compound	symmetry	case	functional	result
MoSr₃O₆	C2/m, #12	under 5 GPa pressure	GW (G0W0 from r2SCAN)	calculated smallest direct gap 4.223 eV; 50th-percentile optical transition energy 9.536 eV
wurtzite MgS	P6₃mc, #186	initial structure: wurtzite	LDA	calculated smallest direct gap 3.086 eV